{"formula": "CLiNS(100) surface", "sg": "Pnma", "case": "S-terminated, with C beneath", "xc": "r2SCAN meta-GGA", "surface energy γ [J m-2]": 0.14}
{"formula": "CuIrO6Zn2(001) surface", "sg": "P2_1/c", "case": "Zn-terminated, with O beneath", "xc": "r2SCAN meta-GGA", "surface energy γ [J m-2]": 1.21}
{"formula": "Zn3(HPO4)(SeO3)2·H2O", "sg": "P-1", "case": "(1-10) surface, ending in O over half a plane of O, half a plane of Se, H, half a plane of O, ZnSe, O and O", "xc": "r2SCAN meta-GGA", "surface energy γ [J m-2]": 0.45}
{"formula": "cubic Laves phase W2Zr(100) surface", "case": "terminated by a half layer of W, with Zr beneath", "xc": "r2SCAN meta-GGA", "surface energy γ [J m-2]": 3.26}
{"formula": "Mn4Nb5P4(100) surface", "sg": "I4/m", "case": "terminated by a half layer of Nb, with a half layer of P, a half layer of Nb and Nb beneath", "xc": "r2SCAN meta-GGA", "surface energy γ [J m-2]": 2.29}
{"formula": "ε-Ag3Sn(010) surface", "sg": "Pmmn", "case": "terminated by a half layer of Ag, with AgSn beneath", "xc": "r2SCAN meta-GGA", "surface energy γ [J m-2]": 0.80}
{"formula": "KYW2O8", "sg": "C2/c", "case": "(22-1) surface, ending in half a plane of O over O, KWO, half a plane of O and YO", "xc": "r2SCAN meta-GGA", "surface energy γ [J m-2]": 0.75}
{"formula": "K2Ca(SO4)2·H2O", "sg": "P21/m", "case": "(011) surface, ending in H (out of H2O) over O, OH (out of H2O) and O", "xc": "r2SCAN meta-GGA", "surface energy γ [J m-2]": 0.25}
{"formula": "C12H12BN8Tl", "sg": "P-1", "case": "(100) surface, ending in Tl over H", "xc": "r²SCAN+rVV10", "surface energy γ [J m-2]": 0.17}
{"formula": "Y3Pd2Si3", "sg": "Cmcm", "case": "(010) surface, ending in 2 Y over 2 Si", "xc": "r2SCAN meta-GGA", "surface energy γ [J m-2]": 1.13}
{"formula": "BaCoO5Y2(100) surface", "sg": "Pnma", "case": "terminated by 2 O, with Y beneath", "xc": "r²SCAN+U", "surface energy γ [J m-2]": 1.22}
{"formula": "Ba2Sr2Bi2O", "sg": "I4/mmm", "case": "(100) surface, ending in Ba2Sr2Bi2O over Ba2Sr2Bi2O", "xc": "r²SCAN+rVV10", "surface energy γ [J m-2]": 0.92}
{"formula": "C20H28N4NiO14", "sg": "P-1", "case": "(001) surface, ending in H over H (out of CHO), HN (out of H2N), H (out of H2N), C, CO (out of CHO), H, H and C", "xc": "r²SCAN+rVV10", "surface energy γ [J m-2]": 0.32}
{"formula": "BaF6Si(01-12) surface", "sg": "R-3m", "case": "terminated by a half layer of F, with 2 F and BaSi beneath", "xc": "r2SCAN meta-GGA", "surface energy γ [J m-2]": 0.58}
{"formula": "Ca2N4ScTa(31-1) surface", "sg": "P2/m", "case": "Ca2N4ScTa-terminated, with Ca2N4ScTa beneath", "xc": "r2SCAN meta-GGA", "surface energy γ [J m-2]": 1.95}
{"formula": "ClInS4Sb2(10-1) surface", "sg": "C2/m", "case": "SCl-terminated, with Sb beneath", "xc": "r²SCAN+rVV10", "surface energy γ [J m-2]": 0.23}
{"formula": "CuGaIrNi(100) surface", "sg": "F-43m", "case": "terminated by a half layer of CuGa, with NiIr beneath", "xc": "r2SCAN meta-GGA", "surface energy γ [J m-2]": 2.36}
{"formula": "Er2Rh3Si(01-12) surface", "sg": "R-3m", "case": "terminated by a half layer of RhSi, with Er beneath", "xc": "r2SCAN meta-GGA", "surface energy γ [J m-2]": 1.69}
{"formula": "BaMg2O8P2(01-12) surface", "sg": "R-3", "case": "O-terminated, with Mg, O and O beneath", "xc": "r2SCAN meta-GGA", "surface energy γ [J m-2]": 0.83}
{"formula": "BaIrSr3(001) surface", "sg": "P2_1", "case": "BaSr-terminated, with Ir beneath", "xc": "r²SCAN+rVV10", "surface energy γ [J m-2]": 0.34}
{"formula": "AlPt2Sr(01-12) surface", "sg": "R-3m", "case": "Pt2Al-terminated, with Sr beneath", "xc": "r2SCAN meta-GGA", "surface energy γ [J m-2]": 1.22}
{"formula": "BaPt3", "sg": "R-3m", "case": "(0001) surface, ending in half a plane of Ba over Pt", "xc": "r2SCAN meta-GGA", "surface energy γ [J m-2]": 0.92}
{"formula": "Zr4N3", "sg": "I4/mmm", "case": "(101) surface, ending in half a plane of Zr over ZrN", "xc": "r2SCAN meta-GGA", "surface energy γ [J m-2]": 2.25}
{"formula": "BiTi3(100) surface", "sg": "Pm-3n", "case": "terminated by a half layer of Ti, with Ti2Bi beneath", "xc": "r2SCAN meta-GGA", "surface energy γ [J m-2]": 1.40}
{"formula": "Ga2GeSe(001) surface", "sg": "I-42d", "case": "terminated by a half layer of Ga, with GeSe beneath", "xc": "r2SCAN meta-GGA", "surface energy γ [J m-2]": 0.84}
{"formula": "ordered Zr0.5Ti0.5N(110) surface", "sg": "P4/mmm", "case": "ZrTiN2-terminated, with ZrTiN2 beneath", "xc": "r2SCAN meta-GGA", "surface energy γ [J m-2]": 1.45}
{"formula": "Ga4O8Sn(20-1) surface", "sg": "C2/m", "case": "O-terminated, with Ga beneath", "xc": "r2SCAN meta-GGA", "surface energy γ [J m-2]": 0.83}
{"formula": "Ag5Eu(10-11) surface", "sg": "P6/mmm", "case": "terminated by a half layer of Ag, with Ag and EuAg2 beneath", "xc": "r2SCAN meta-GGA", "surface energy γ [J m-2]": 0.92}
{"formula": "KBiP2S6", "sg": "P21", "case": "(001) surface, ending in half a plane of K over S", "xc": "r2SCAN meta-GGA", "surface energy γ [J m-2]": 0.19}
{"formula": "ReO2F3", "sg": "P21/c", "case": "(10-4) surface, ending in O0.5F0.5 (out of ReO2F2) over Re0.5O0.5F0.5 (out of ReO2F2), half a plane of F, half a plane of F, Re0.5O1.5F1.5 (out of ReO2F2), ReO1.5F1.5 (out of ReO2F2) and F", "xc": "r²SCAN+rVV10", "surface energy γ [J m-2]": 0.17}
{"formula": "Ir2Ru(0001) surface", "sg": "P-3m1", "case": "Ir-terminated, with Ru beneath", "xc": "r2SCAN meta-GGA", "surface energy γ [J m-2]": 2.23}
{"formula": "MnNb3Se6", "sg": "P6322", "case": "(0001) surface, ending in half a plane of Mn over 3 Se", "xc": "r2SCAN meta-GGA", "surface energy γ [J m-2]": 0.50}